Calculated properties

[r²SCAN+rVV10] Ga₄Pb (space group #87) (remark: doubtful): density of electronic states g(E) within roughly 0.2 eV on either side of the Fermi level = 0.387 states/eV per atom
[HSEsol+SOC] SrGa₂Si₂ (space group #164): density of electronic states g(E) within roughly 0.2 eV on either side of the Fermi level = 0.109 states/eV per atom
[LDA+SOC] AlAu₃ (space group #221): density of electronic states g(E) within roughly 0.2 eV on either side of the Fermi level = 0.335 states/eV per atom, average band velocity magnitude at EF = 10.33 10⁵ m/s
[HSE06] ScTaP₂ (space group #166): density of electronic states g(E) within roughly 0.2 eV on either side of the Fermi level = 0.298 states/eV per atom, average band velocity magnitude at EF = 6.233 10⁵ m/s
[r²SCAN] CdNi (space group R-3m): density of electronic states g(E) within roughly 0.2 eV on either side of the Fermi level = 0.834 states/eV per atom, direction-averaged Drude plasma frequency = 4.641 eV, unscreened plasma energy in the basal plane = 4.508 eV, c-axis unscreened plasma energy = 4.895 eV, ⟨ρλ⟩ (orientational average) = 9.010 10⁻¹⁶ Ω m², bulk resistivity × MFP, basal plane = 8.970 10⁻¹⁶ Ω m²
[HSE06] Pd4Au3Al (space group I4/mmm), on the lattice of Pd4Zn3Al: density of electronic states g(E) within roughly 0.2 eV on either side of the Fermi level = 0.180 states/eV per atom
[HISS] IrCoCuAl (space group #216): density of electronic states g(E) within roughly 0.2 eV on either side of the Fermi level = 0.268 states/eV per atom, spin polarization P close to the Fermi level = -20.37 %, arithmetic mean of the Voigt and Reuss shear moduli = 71.18 GPa, E_Hill = 189.2 GPa, elastic stiffness c11 = 229.7 GPa, elastic stiffness c12 = 162.1 GPa
[mBEEF] Zr₃PdAl₃Ge₂ (space group #189): density of electronic states g(E) within roughly 0.2 eV on either side of the Fermi level = 0.640 states/eV per atom
[rVV10] ZrPt₂S₂Te₄ (space group #156), +1.5% biaxial strain parallel to (0001): density of electronic states g(E) within roughly 0.2 eV on either side of the Fermi level = 0.495 states/eV per atom, strain energy Es = 4.000 meV atom⁻¹, half-trace of the in-plane stress tensor (compression negative) = 1.671 GPa
[r²SCAN+rVV10] Ru2C (space group Pnnm): density of electronic states g(E) within roughly 0.2 eV on either side of the Fermi level = 0.950 states/eV per atom
[r²SCAN+D3(BJ)-ATM] NbSi3C4 (space group Cm): density of electronic states g(E) within roughly 0.2 eV on either side of the Fermi level = 0.350 states/eV per atom
[SG4] Hf₂AlSi₂ (space group #71), (010) biaxial strain, ε∥ = +1.6%, ε⊥ = 0: density of electronic states g(E) within roughly 0.2 eV on either side of the Fermi level = 0.421 states/eV per atom, strain energy Es = 9.221 meV atom⁻¹, half-trace of the in-plane stress tensor (compression negative) = 5.470 GPa
[PBEsol] Au₄GaAl₃ (space group #123): density of electronic states g(E) within roughly 0.2 eV on either side of the Fermi level = 0.349 states/eV per atom
[PBEsol] NiAlSn (space group #216): density of electronic states g(E) within roughly 0.2 eV on either side of the Fermi level = 0.330 states/eV per atom, average band velocity magnitude at EF = 9.682 10⁵ m/s, arithmetic mean of the Voigt and Reuss shear moduli = 54.43 GPa, E_Hill = 141.3 GPa, elastic stiffness c11 = 189.3 GPa, elastic stiffness c12 = 79.95 GPa
[LDA] YCu₂Si₂ (space group #139): density of electronic states g(E) within roughly 0.2 eV on either side of the Fermi level = 0.229 states/eV per atom
[rev-vdW-DF2] Hf₂PdAl₃ (space group #166): density of electronic states g(E) within roughly 0.2 eV on either side of the Fermi level = 0.824 states/eV per atom, arithmetic mean of the Voigt and Reuss shear moduli = 82.44 GPa, E_Hill = 205.4 GPa, elastic stiffness c11 = 240.1 GPa, elastic stiffness c12 = 67.83 GPa, elastic stiffness c13 = 83.37 GPa
[PBEsol] LaAgSb₂ (space group #129): density of electronic states g(E) within roughly 0.2 eV on either side of the Fermi level = 0.264 states/eV per atom
[HSE06] Si₂Te (space group #63), at 2 GPa: density of electronic states g(E) within roughly 0.2 eV on either side of the Fermi level = 0.043 states/eV per atom
[WC] Y3AgZn2 (space group P-3m1): density of electronic states g(E) within roughly 0.2 eV on either side of the Fermi level = 1.007 states/eV per atom
[r²SCAN] Au₃Ag₂In (space group #187), [112̄0]–[0001] shear strain: +0.75%: density of electronic states g(E) within roughly 0.2 eV on either side of the Fermi level = 0.265 states/eV per atom, strain energy Es = 0.128 meV atom⁻¹, shear stress σs = 0.260 GPa
[HSE06] Ti₆N (space group #162), +1.5% biaxial strain parallel to (0001): density of electronic states g(E) within roughly 0.2 eV on either side of the Fermi level = 0.444 states/eV per atom, strain energy Es = 6.768 meV atom⁻¹, half-trace of the in-plane stress tensor (compression negative) = 4.651 GPa
[PBEsol] MgLa₃Y₂ (space group #123), +0.75% [110] uniaxial strain: density of electronic states g(E) within roughly 0.2 eV on either side of the Fermi level = 1.415 states/eV per atom, strain energy Es = 0.092 meV atom⁻¹, uniaxial stress (tension positive) = 0.192 GPa
[PBEsol] CuAsS (space group #164), lattice parameters set to CuAsSe values: density of electronic states g(E) within roughly 0.2 eV on either side of the Fermi level = 0.305 states/eV per atom
[rSCAN] HfLuB₄ (space group #47), lattice parameters set to HfZrB₄ values: density of electronic states g(E) within roughly 0.2 eV on either side of the Fermi level = 0.175 states/eV per atom